Calculated properties

DFT-HSE06 predicts that CsPb6 (Fm-3) has a theoretical direct band gap of 1.47 eV.

DFT-HSE06 predicts that ScTaO4 (I-4m2) has a theoretical direct band gap of 4.56 eV.